Relaxed structures from a DFT study of these cases:
- Ti on Si's site with added H near the interface of nitrided SiO2 on the polar faces of 4H-SiC
- Ti on Si's site near the interface of nitrided SiO2 on the polar faces of 4H-SiC

They can include metastable forms and reference structures, such as a clean host or a free molecule. Learned potentials proposed many of the starting structures, and made any amorphous part.

A periodic cell (C83H4N13O62Si121Ti, charge +1), relaxed in r2SCAN:
284
Lattice="11.0972 0 0 -0.4268 11.089 0 -0.4669 -0.38 26.8402" pbc="T T T"
C 7.991 0.711 0.541
C 2.03 2.068 0.713
C 6.346 6.526 0.749
C 3.291 7.296 0.689
C 0.213 7.959 0.681
C 10.134 2.949 0.793
N 5.011 1.388 0.919
C 1.221 5.068 0.86
N 8.381 8.797 0.883
N 5.412 9.577 0.862
N 2.456 10.261 0.94
N 10.549 10.982 0.896
N 7.1 3.619 0.966
N 4.198 4.295 0.969
N 9.256 5.835 1.002
Si 7.11 10.018 1.246
Si 9.734 1.146 1.301
Si 6.687 1.913 1.341
Si 5.033 7.863 1.27
Si 2 8.561 1.323
Si 10.052 9.3 1.287
Si 1.582 0.334 1.354
Si 3.763 2.599 1.353
Si 0.768 3.342 1.418
Si 8.782 4.146 1.421
Si 5.848 4.788 1.427
Si 2.95 5.525 1.419
Si 8.055 7.088 1.395
Si 4.146 10.769 1.353
Si -0.152 6.261 1.458
C 1.585 0.389 3.247
C 9.69 1.145 3.21
C 6.718 1.868 3.236
C 5.001 7.784 3.193
C 1.999 8.508 3.225
C 10.132 9.251 3.207
C 7.136 10.04 3.181
C 4.15 10.745 3.245
C 3.72 2.603 3.254
C 0.751 3.346 3.288
C 8.836 4.1 3.292
C 5.862 4.841 3.296
C 2.889 5.575 3.289
C -0.113 6.3 3.311
C 7.987 7.07 3.274
Si 8.844 10.498 3.837
Si 6.286 0.152 3.867
Si 3.294 0.88 3.88
Si 0.307 1.616 3.875
Si 8.414 2.366 3.878
Si 5.436 3.102 3.885
Si 2.46 3.842 3.9
Si 10.551 4.575 3.909
Si 7.563 5.342 3.912
Si 4.59 6.075 3.896
Si 1.597 6.797 3.897
Si 9.696 7.551 3.896
Si 6.706 8.309 3.851
Si 3.718 9.016 3.852
Si 0.729 9.75 3.864
C 6.288 0.151 5.774
C 3.3 0.886 5.781
C 0.308 1.62 5.774
C 8.421 2.366 5.778
C 5.447 3.108 5.776
C 2.455 3.848 5.788
C 10.551 4.587 5.791
C 7.565 5.34 5.798
C 4.587 6.076 5.79
C 1.593 6.801 5.792
C 9.695 7.551 5.789
C 6.702 8.296 5.768
C 3.719 9.015 5.766
C 0.735 9.75 5.771
C 8.845 10.493 5.751
Si 1.591 0.384 6.385
Si 9.696 1.125 6.38
Si 6.717 1.873 6.402
Si 3.745 2.617 6.382
Si 0.737 3.357 6.382
Si 8.839 4.1 6.395
Si 5.861 4.839 6.409
Si 2.882 5.576 6.405
Si -0.122 6.318 6.4
Si 7.986 7.065 6.41
Si 5.002 7.796 6.409
Si 2.016 8.521 6.404
Si 10.124 9.271 6.398
Si 7.138 10.011 6.397
Si 4.156 10.741 6.391
C 1.599 0.386 8.294
C 9.695 1.123 8.268
C 6.717 1.877 8.301
C 3.758 2.625 8.259
C 0.731 3.366 8.263
C 8.833 4.106 8.275
C 5.859 4.839 8.305
C 2.883 5.576 8.295
C -0.128 6.326 8.287
C 7.989 7.062 8.312
C 5 7.791 8.311
C 2.012 8.517 8.308
C 10.128 9.274 8.303
C 7.14 10.008 8.303
C 4.16 10.74 8.293
Si 2.051 2.141 8.817
Si -0.124 -0.092 8.912
Si 7.994 0.643 8.93
Si 5.008 1.38 8.918
Si 10.098 2.857 8.855
Si 7.138 3.608 8.927
Si 4.157 4.346 8.934
Si 1.166 5.114 8.886
Si 9.272 5.821 8.927
Si 6.282 6.562 8.941
Si 0.3 8.037 8.944
Si 8.423 8.786 8.941
Si 5.436 9.506 8.939
Si 2.463 10.23 8.913
Si 3.296 7.291 8.954
C 2.091 2.241 10.646
C 10.087 2.857 10.714
C -0.161 -0.094 10.822
C 7.989 0.649 10.839
C 4.997 1.377 10.826
C 7.14 3.61 10.829
C 1.16 5.134 10.762
C 9.273 5.816 10.838
C 6.284 6.56 10.845
C 8.428 8.787 10.849
C 2.511 10.165 10.808
C 4.167 4.356 10.854
C 3.286 7.274 10.874
C 0.286 8.033 10.866
C 5.441 9.489 10.85
Si 0.719 3.375 11.155
Ti 1.671 0.484 11.37
Si 9.701 1.175 11.448
Si 6.703 1.889 11.441
Si 3.737 2.638 11.444
Si 8.861 4.081 11.437
Si 7.992 7.058 11.448
Si 5.876 4.841 11.48
Si 2.849 5.549 11.492
Si -0.126 6.296 11.491
Si 4.993 7.76 11.501
Si 1.986 8.488 11.503
Si 10.127 9.278 11.498
Si 7.137 10.009 11.465
Si 4.175 10.727 11.456
C 0.734 3.288 12.892
H 0.831 0.092 12.966
C 6.672 1.887 13.313
C 7.991 7.059 13.318
C 9.718 1.179 13.362
C 3.664 2.598 13.365
C 8.894 4.054 13.362
C 5.896 4.831 13.397
C 2.823 5.5 13.433
C -0.132 6.257 13.448
C 4.965 7.725 13.429
C 1.958 8.487 13.407
C 10.118 9.31 13.437
C 7.108 10.013 13.356
C 4.12 10.704 13.359
C 1.499 0.398 13.791
Si 8.387 2.366 13.942
Si 2.206 3.743 13.898
Si -0.386 4.403 13.896
Si 7.65 5.33 13.938
Si 6.252 0.164 13.959
Si 3.35 0.884 14.025
Si 0.293 1.903 14.035
Si 5.417 3.128 13.999
Si 9.663 7.57 13.992
Si 6.695 8.266 13.991
Si 3.678 8.968 13.964
Si 8.794 10.555 13.983
Si 4.55 5.962 14.069
Si 1.561 6.711 14.112
Si 0.701 9.645 14.242
C 0.721 3.374 15.227
H 6.709 8.265 15.472
O 3.628 0.965 15.641
O 8.374 2.196 15.581
O 7.93 5.433 15.553
O 3.475 8.909 15.589
O 8.549 10.746 15.613
N 6.291 0.412 15.698
O 4.543 5.68 15.706
N 9.503 7.741 15.705
N 5.356 3.104 15.754
N 1.626 6.733 15.894
N 0.745 9.34 15.944
Si 7.91 0.759 16.222
Si 5.053 1.467 16.31
H 0.701 3.38 16.315
Si 2.159 8.351 16.367
Si 8.967 6.283 16.462
O 10.334 5.398 16.722
Si 4.993 4.494 16.751
Si 10.458 8.703 16.787
Si 0.597 6.187 17.218
O 6.102 5.161 17.733
O 7.892 0.869 17.796
O 3.887 3.915 17.828
O 8.203 6.75 17.773
O 0.013 7.604 17.789
O 4.909 1.518 17.92
O 2.639 8.298 17.88
O 9.724 9.626 17.883
O 1.156 5.587 18.635
Si 6.854 6.336 18.555
O 5.936 7.663 18.711
O 0.274 0.602 18.818
Si 3.977 2.578 18.762
O 2.508 1.938 18.939
Si 7.602 0.381 19.305
O 6.017 10.328 19.342
O 2.056 10.359 19.33
Si 9.992 10.444 19.253
Si 2.474 8.799 19.4
Si 1.721 0.687 19.552
O 8.993 -0.23 19.811
Si 5.533 8.824 19.774
O 7.42 5.795 19.957
O 10.134 6.183 20.125
Si 0.675 6.327 20.051
O 1.427 7.788 20.123
O 3.945 8.765 20.054
O 7.381 1.732 20.155
O 4.595 2.807 20.223
O -0.393 9.783 20.585
Si 8.793 5.507 20.773
O 8.908 3.88 20.885
O 1.439 0.821 21.153
O 6.249 8.431 21.159
Si 7.891 2.705 21.361
O 1.185 5.601 21.409
Si 5.1 2.617 21.747
Si 0.208 10.659 21.841
O 6.519 3.386 21.911
O 5.412 1.073 22.153
O 8.571 6.145 22.229
O 7.604 10.414 22.169
O 8.623 1.831 22.514
Si 6.61 9.199 22.52
O 3.952 3.125 22.747
O 10.529 0.07 22.77
O 1.253 9.891 22.812
Si 8.97 0.326 23.009
Si 1.286 5.77 23.011
O 5.305 9.808 23.244
O 2.346 6.914 23.436
Si 5.272 0.234 23.532
Si 7.726 6.608 23.505
O 7.332 8.162 23.481
O 1.814 4.372 23.598
O 6.396 5.698 23.663
O -0.107 6.139 23.729
O 3.713 0.215 23.878
Si 3.178 3.659 24.051
Si 2.031 10.347 24.168
O 8.628 0.008 24.577
O 4.588 7.312 24.688
O 6.141 0.867 24.769
O 4.205 4.67 24.785
Si 5.296 5.857 24.825
O 8.629 6.527 24.823
Si 2.99 7.515 24.783
O 2.567 9.048 24.939
O 1.5 0.123 25.134
O 2.659 2.519 25.076
Si 10.125 6.054 25.094
O -0.051 2.157 25.203
O 8.271 2.371 25.344
Si 7.602 0.869 25.505
O 9.992 4.471 25.459
Si 1.423 1.648 25.677
Si 9.738 2.913 25.811
O 2.529 6.692 26.115
O -0.284 7.152 26.114
O 6.136 5.868 26.202
H 0.799 4.694 26.61

A periodic cell (C83H4N13O62Si121Ti, charge +3), relaxed in r2SCAN:
284
Lattice="11.0972 0 0 -0.4268 11.089 0 -0.4669 -0.38 26.8402" pbc="T T T"
C 7.972 0.719 0.527
C 3.259 7.28 0.648
C 0.211 7.945 0.648
C 2.007 2.073 0.707
C 6.314 6.527 0.734
C 10.112 2.957 0.779
N 4.989 1.394 0.912
C 1.197 5.065 0.85
N 8.368 8.804 0.882
N 5.391 9.589 0.857
N 2.439 10.274 0.936
N 10.529 10.988 0.891
N 7.074 3.625 0.957
N 4.171 4.294 0.966
N 9.229 5.844 0.998
Si 7.093 10.037 1.227
Si 1.561 0.351 1.341
Si 9.707 1.159 1.282
Si 6.667 1.917 1.323
Si 3.736 2.598 1.342
Si 5.016 7.893 1.268
Si 1.984 8.598 1.321
Si 10.034 9.319 1.276
Si 4.128 10.786 1.344
Si 0.744 3.339 1.406
Si 8.757 4.148 1.405
Si 5.818 4.784 1.418
Si 2.923 5.51 1.414
Si -0.175 6.251 1.447
Si 8.039 7.1 1.391
C 1.566 0.392 3.239
C 9.671 1.147 3.195
C 6.696 1.871 3.224
C 3.698 2.605 3.247
C 4.973 7.786 3.179
C 1.985 8.506 3.208
C 10.118 9.248 3.195
C 7.114 10.043 3.169
C 4.13 10.75 3.24
C 0.729 3.348 3.279
C 8.813 4.104 3.279
C 5.837 4.844 3.287
C 2.865 5.577 3.283
C -0.136 6.302 3.3
C 7.957 7.072 3.268
Si 8.816 10.51 3.826
Si 6.261 0.162 3.866
Si 3.272 0.888 3.88
Si 0.281 1.624 3.867
Si 8.387 2.373 3.868
Si 5.411 3.105 3.88
Si 2.436 3.842 3.897
Si 10.526 4.575 3.901
Si 7.537 5.342 3.905
Si 4.564 6.076 3.893
Si 1.574 6.798 3.895
Si 9.673 7.551 3.89
Si 6.684 8.32 3.85
Si 3.697 9.034 3.861
Si 0.705 9.765 3.862
C 8.82 10.49 5.735
C 6.262 0.151 5.772
C 3.278 0.886 5.778
C 0.286 1.619 5.761
C 8.395 2.366 5.762
C 5.424 3.109 5.768
C 2.435 3.849 5.782
C 10.529 4.587 5.779
C 7.54 5.339 5.788
C 4.565 6.078 5.784
C 1.572 6.805 5.789
C 9.669 7.547 5.775
C 6.676 8.296 5.761
C 3.696 9.018 5.767
C 0.714 9.746 5.762
Si 1.57 0.384 6.384
Si 9.672 1.125 6.368
Si 6.695 1.873 6.404
Si 3.726 2.616 6.386
Si 0.719 3.355 6.378
Si 8.818 4.097 6.39
Si 5.84 4.835 6.411
Si 2.865 5.574 6.408
Si -0.142 6.313 6.398
Si 7.963 7.057 6.409
Si 4.981 7.793 6.417
Si 1.996 8.522 6.42
Si 10.1 9.261 6.393
Si 7.114 10.007 6.4
Si 4.131 10.741 6.41
C 9.662 1.124 8.244
C 1.565 0.386 8.279
C 6.689 1.878 8.296
C 3.736 2.624 8.258
C 0.709 3.367 8.252
C 8.809 4.105 8.264
C 5.834 4.838 8.303
C 2.864 5.578 8.291
C -0.152 6.328 8.276
C 7.963 7.059 8.303
C 4.976 7.793 8.313
C 1.99 8.528 8.323
C 10.1 9.264 8.283
C 7.111 10.006 8.299
C 4.125 10.742 8.312
Si 2.029 2.134 8.816
Si 10.077 2.853 8.843
Si 10.934 -0.099 8.886
Si 7.966 0.64 8.927
Si 4.986 1.379 8.938
Si 7.118 3.605 8.931
Si 4.137 4.34 8.946
Si 1.15 5.116 8.88
Si 9.254 5.816 8.928
Si 6.26 6.557 8.948
Si 8.398 8.779 8.943
Si 3.276 7.292 8.968
Si 0.278 8.034 8.951
Si 5.406 9.506 8.96
Si 2.421 10.248 8.958
C 2.077 2.232 10.637
C 10.074 2.85 10.696
C 1.149 5.143 10.746
C 10.858 -0.116 10.757
C 7.956 0.644 10.827
C 4.982 1.377 10.839
C 7.127 3.606 10.826
C 9.259 5.811 10.83
C 6.264 6.556 10.844
C 8.401 8.778 10.842
C 4.149 4.346 10.862
C 3.268 7.28 10.878
C 0.267 8.028 10.863
C 5.404 9.496 10.865
C 2.432 10.223 10.877
Si 0.71 3.387 11.123
Ti 1.495 0.543 11.42
Si 9.665 1.162 11.42
Si 8.849 4.075 11.434
Si 6.685 1.887 11.456
Si 3.72 2.623 11.476
Si 5.861 4.836 11.49
Si 2.836 5.549 11.503
Si -0.139 6.291 11.498
Si 7.976 7.05 11.452
Si 4.975 7.76 11.517
Si 1.964 8.496 11.522
Si 10.104 9.272 11.493
Si 7.112 10.006 11.475
Si 4.138 10.744 11.505
C 0.766 3.271 12.851
H 1.696 10.881 12.945
C 9.741 1.146 13.321
C 6.695 1.877 13.324
C 8.908 4.035 13.347
C 7.997 7.047 13.315
C 3.695 2.586 13.404
C 5.907 4.826 13.395
C 2.826 5.483 13.435
C -0.124 6.225 13.448
C 4.967 7.717 13.435
C 1.96 8.469 13.415
C 10.128 9.295 13.417
C 7.121 10.001 13.361
C 4.144 10.71 13.412
C 1.653 0.341 13.796
Si 0.343 1.82 13.914
Si 8.418 2.349 13.937
Si 2.225 3.717 13.899
Si -0.374 4.354 13.89
Si 7.663 5.317 13.939
Si 6.282 0.157 13.994
Si 5.448 3.129 14.026
Si 9.67 7.554 13.993
Si 6.7 8.254 14.001
Si 3.683 8.965 13.986
Si 8.815 10.534 13.97
Si 4.554 5.953 14.078
Si 1.567 6.698 14.121
Si 3.419 0.9 14.179
Si 0.695 9.636 14.241
C 0.745 3.262 15.184
O 7.951 5.409 15.547
H 6.714 8.253 15.48
O 8.454 2.181 15.569
O 3.47 8.914 15.602
O 8.614 10.732 15.6
N 6.37 0.419 15.727
O 4.552 5.672 15.707
N 9.505 7.723 15.7
O 3.734 1 15.769
N 5.443 3.123 15.775
N 1.637 6.728 15.891
N 0.73 9.331 15.941
Si 7.996 0.752 16.234
H 0.716 3.23 16.271
Si 5.176 1.5 16.384
Si 2.152 8.35 16.375
Si 8.998 6.251 16.456
O 10.375 5.368 16.677
Si 5.025 4.505 16.767
Si 10.449 8.689 16.794
Si 0.615 6.171 17.217
O 6.124 5.182 17.745
O 7.982 0.879 17.805
O 3.911 3.913 17.822
O 8.263 6.702 17.785
O 0.011 7.582 17.782
O 2.633 8.285 17.881
O 9.719 9.611 17.893
O 5.047 1.577 17.991
O 1.167 5.575 18.635
Si 6.895 6.345 18.563
O 6.008 7.694 18.684
O 0.327 0.575 18.796
Si 4.027 2.597 18.786
O 2.579 1.907 18.932
Si 7.651 0.4 19.315
O 6.065 10.346 19.335
Si 10.023 10.44 19.252
Si 2.51 8.784 19.406
O 2.103 10.345 19.354
Si 1.767 0.673 19.547
O 9.041 -0.204 19.837
Si 5.581 8.838 19.753
O 7.438 5.817 19.979
Si 0.698 6.322 20.05
O 3.994 8.747 20.028
O 10.158 6.198 20.143
O 1.465 7.772 20.133
O 7.411 1.749 20.163
O 4.602 2.878 20.255
O -0.363 9.768 20.579
Si 8.815 5.524 20.784
O 8.932 3.9 20.902
O 1.457 0.818 21.145
O 6.288 8.441 21.145
Si 7.922 2.718 21.371
O 1.208 5.582 21.406
Si 5.124 2.641 21.763
Si 0.227 10.654 21.828
O 6.551 3.387 21.943
O 5.401 1.082 22.14
O 8.592 6.162 22.247
O 7.597 10.443 22.182
O 8.662 1.847 22.525
Si 6.613 9.216 22.507
O 10.548 0.055 22.767
O 3.991 3.143 22.788
O 1.268 9.888 22.811
Si 8.995 0.337 23.003
Si 1.308 5.766 22.997
O 5.289 9.806 23.22
O 2.365 6.918 23.426
Si 5.266 0.235 23.51
Si 7.733 6.64 23.502
O 7.324 8.187 23.491
O 1.83 4.383 23.622
O 6.406 5.722 23.676
O -0.08 6.152 23.729
O 3.715 0.219 23.898
Si 3.194 3.668 24.071
Si 2.026 10.358 24.164
O 8.658 0.031 24.583
O 4.582 7.325 24.74
O 6.142 0.861 24.751
O 4.206 4.69 24.828
Si 5.301 5.87 24.824
O 8.641 6.568 24.83
Si 2.988 7.539 24.762
O 2.543 9.055 24.961
O 1.491 0.131 25.135
O 2.663 2.532 25.099
Si 10.127 6.06 25.063
O -0.059 2.176 25.196
O 8.25 2.394 25.341
Si 7.599 0.88 25.475
O 9.982 4.49 25.463
Si 1.415 1.659 25.661
Si 9.723 2.925 25.79
O 2.51 6.698 26.116
O -0.27 7.179 26.106
O 6.143 5.897 26.212
H 0.779 4.683 26.6

A periodic cell (C83H4N13O62Si121Ti, net moment 1 μB), relaxed in r2SCAN:
284
Lattice="11.0972 0 0 -0.4268 11.089 0 -0.4669 -0.38 26.8402" pbc="T T T"
C 7.984 0.706 0.54
C 2.021 2.061 0.716
C 3.281 7.292 0.693
C 0.205 7.953 0.683
C 10.126 2.944 0.793
C 6.337 6.522 0.75
N 5 1.381 0.919
C 1.211 5.06 0.86
N 8.373 8.792 0.884
N 5.401 9.572 0.864
N 2.445 10.254 0.942
N 10.541 10.976 0.897
N 7.089 3.613 0.961
N 4.188 4.287 0.969
N 9.246 5.83 0.997
Si 7.1 10.012 1.25
Si 9.727 1.14 1.306
Si 6.677 1.907 1.341
Si 5.023 7.858 1.277
Si 1.989 8.556 1.332
Si 10.044 9.294 1.294
Si 1.573 0.328 1.362
Si 3.753 2.591 1.36
Si 0.759 3.335 1.424
Si 8.771 4.142 1.421
Si 5.837 4.782 1.428
Si 2.94 5.518 1.422
Si 8.045 7.082 1.398
Si 4.134 10.763 1.361
Si -0.162 6.254 1.457
C 9.682 1.139 3.212
C 6.707 1.861 3.23
C 4.99 7.777 3.194
C 1.987 8.503 3.232
C 10.124 9.244 3.21
C 7.125 10.033 3.178
C 1.574 0.382 3.252
C 3.709 2.593 3.258
C 0.74 3.337 3.292
C 8.824 4.094 3.287
C 5.851 4.835 3.293
C 2.879 5.568 3.287
C -0.123 6.292 3.306
C 7.975 7.062 3.271
C 4.137 10.739 3.25
Si 8.832 10.491 3.84
Si 6.275 0.146 3.87
Si 3.279 0.872 3.896
Si 0.299 1.606 3.889
Si 8.401 2.361 3.878
Si 5.426 3.096 3.887
Si 2.45 3.835 3.905
Si 10.539 4.568 3.91
Si 7.551 5.334 3.913
Si 4.579 6.068 3.901
Si 1.586 6.787 3.9
Si 9.685 7.54 3.895
Si 6.695 8.303 3.856
Si 3.708 9.009 3.861
Si 0.719 9.747 3.88
C 8.831 10.485 5.745
C 6.278 0.144 5.77
C 3.282 0.875 5.8
C 0.301 1.608 5.79
C 8.404 2.361 5.768
C 5.436 3.101 5.771
C 2.444 3.839 5.786
C 10.537 4.579 5.784
C 7.551 5.331 5.794
C 4.575 6.068 5.79
C 1.581 6.788 5.787
C 9.682 7.536 5.777
C 6.69 8.288 5.766
C 3.709 9.006 5.768
C 0.725 9.746 5.789
Si 1.579 0.374 6.441
Si 9.675 1.12 6.376
Si 6.703 1.867 6.407
Si 3.737 2.611 6.386
Si 0.723 3.353 6.383
Si 8.825 4.092 6.398
Si 5.849 4.83 6.416
Si 2.872 5.565 6.413
Si -0.135 6.309 6.402
Si 7.973 7.054 6.412
Si 4.991 7.788 6.418
Si 2.005 8.505 6.408
Si 10.106 9.252 6.393
Si 7.127 10.003 6.403
Si 4.149 10.732 6.4
C 9.659 1.127 8.245
C 6.696 1.872 8.299
C 3.758 2.622 8.251
C 0.712 3.372 8.251
C 8.821 4.097 8.273
C 5.848 4.83 8.306
C 2.875 5.559 8.297
C -0.142 6.319 8.281
C 7.974 7.047 8.306
C 4.99 7.782 8.314
C 2.002 8.485 8.292
C 10.101 9.241 8.271
C 7.13 9.998 8.301
C 4.165 10.731 8.286
C 1.584 0.366 8.39
Si 2.052 2.203 8.827
Si 7.966 0.639 8.937
Si 4.991 1.37 8.934
Si 10.086 2.847 8.858
Si 7.126 3.599 8.934
Si 1.153 5.117 8.894
Si 9.26 5.812 8.931
Si 6.27 6.551 8.948
Si 0.287 8.03 8.945
Si 8.405 8.766 8.946
Si 2.509 10.159 8.938
Si 10.439 10.959 8.902
Si 4.153 4.336 8.954
Si 3.287 7.271 8.966
Si 5.431 9.497 8.957
Ti 1.574 0.467 10.74
C 2.105 2.342 10.651
C 10.084 2.844 10.71
C 7.949 0.652 10.835
C 4.973 1.367 10.836
C 7.133 3.603 10.831
C 1.146 5.152 10.761
C 9.265 5.807 10.835
C 6.275 6.549 10.845
C 8.404 8.755 10.845
C 2.57 10.082 10.788
C 10.338 10.93 10.754
C 4.174 4.344 10.869
C 3.284 7.245 10.875
C 0.278 8.037 10.859
C 5.444 9.485 10.861
Si 0.714 3.391 11.161
Si 9.677 1.148 11.432
Si 6.677 1.881 11.447
Si 8.859 4.071 11.436
Si 7.979 7.044 11.447
Si 3.721 2.628 11.478
Si 5.872 4.837 11.485
Si 2.848 5.535 11.497
Si -0.132 6.306 11.49
Si 4.986 7.755 11.5
Si 1.998 8.484 11.497
Si 10.099 9.273 11.486
Si 7.132 10.001 11.464
Si 4.15 10.711 11.477
H 1.635 0.296 12.741
C 0.74 3.31 12.889
C 9.727 1.173 13.336
C 6.679 1.89 13.321
C 7.995 7.058 13.317
C 3.682 2.609 13.404
C 8.899 4.055 13.358
C 5.904 4.837 13.402
C 2.823 5.503 13.438
C -0.133 6.26 13.448
C 4.966 7.728 13.428
C 1.961 8.491 13.399
C 10.12 9.313 13.413
C 7.118 10.014 13.357
C 4.129 10.718 13.386
C 1.581 0.421 13.838
Si 8.406 2.362 13.928
Si 2.208 3.743 13.91
Si -0.378 4.395 13.901
Si 7.659 5.331 13.936
Si 6.263 0.164 13.965
Si 0.327 1.867 13.967
Si 5.428 3.136 14.008
Si 9.671 7.581 13.978
Si 6.698 8.268 13.985
Si 3.678 8.982 13.956
Si 8.814 10.556 13.958
Si 3.369 0.9 14.11
Si 4.551 5.968 14.064
Si 1.563 6.726 14.098
Si 0.705 9.702 14.177
C 0.708 3.344 15.215
H 6.711 8.262 15.467
O 8.416 2.197 15.57
O 7.942 5.437 15.555
O 3.479 8.923 15.584
O 8.594 10.743 15.6
N 6.343 0.416 15.713
O 3.703 0.991 15.719
O 4.553 5.686 15.708
N 9.505 7.752 15.696
N 5.418 3.122 15.771
N 1.627 6.756 15.886
N 0.736 9.371 15.904
Si 7.965 0.76 16.209
Si 5.132 1.49 16.342
H 0.681 3.337 16.304
Si 2.144 8.385 16.337
Si 8.982 6.295 16.45
Si 5.017 4.506 16.746
O 10.347 5.413 16.727
Si -0.631 8.729 16.757
Si 0.606 6.214 17.204
O 6.116 5.178 17.741
O 7.956 0.878 17.789
O 3.912 3.928 17.831
O 8.229 6.756 17.775
O 0.019 7.633 17.775
O 2.621 8.34 17.858
O 9.737 9.646 17.874
O 4.996 1.556 17.96
Si 6.876 6.352 18.545
O 1.162 5.615 18.63
O 5.966 7.685 18.697
O 0.3 0.62 18.815
Si 4.018 2.597 18.766
O 2.552 1.945 18.943
Si 10.013 10.46 19.238
Si 7.635 0.398 19.29
O 6.047 10.346 19.332
Si 2.487 8.817 19.382
O 2.08 10.38 19.356
Si 1.745 0.708 19.552
O 9.02 -0.212 19.82
Si 5.553 8.843 19.753
O 7.43 5.816 19.959
Si 0.686 6.352 20.039
O 3.965 8.776 20.024
O 7.402 1.745 20.149
O 10.144 6.21 20.132
O 1.447 7.807 20.122
O 4.606 2.844 20.241
O -0.373 9.796 20.575
Si 8.803 5.524 20.767
O 8.923 3.896 20.879
O 6.256 8.448 21.147
O 1.443 0.845 21.154
Si 7.913 2.714 21.355
O 1.19 5.621 21.402
Si 5.12 2.629 21.755
Si 0.22 10.672 21.829
O 6.543 3.389 21.922
O 5.425 1.079 22.149
O 8.574 6.146 22.231
O 7.607 10.426 22.172
O 8.648 1.84 22.508
Si 6.614 9.208 22.511
O 10.539 0.065 22.769
O 3.98 3.125 22.771
O 1.267 9.904 22.801
Si 8.982 0.334 23.006
Si 1.288 5.776 23.003
O 5.306 9.812 23.238
O 2.342 6.921 23.44
Si 5.278 0.24 23.526
Si 7.725 6.614 23.501
O 7.333 8.168 23.472
O 1.824 4.374 23.578
O 6.39 5.709 23.662
O -0.105 6.133 23.73
O 3.72 0.227 23.876
Si 3.181 3.665 24.056
Si 2.036 10.358 24.161
O 8.638 0.016 24.575
O 4.583 7.322 24.691
O 6.147 0.866 24.765
O 4.197 4.684 24.794
Si 5.293 5.867 24.828
O 8.629 6.531 24.819
Si 2.986 7.524 24.787
O 2.569 9.059 24.934
O 1.502 0.131 25.125
O 2.651 2.53 25.08
Si 10.122 6.053 25.093
O -0.055 2.159 25.204
O 8.267 2.372 25.343
Si 7.605 0.867 25.507
O 9.984 4.47 25.456
Si 1.42 1.652 25.682
Si 9.733 2.913 25.815
O 2.52 6.702 26.116
O -0.289 7.151 26.113
O 6.134 5.875 26.201
H 0.792 4.685 26.61
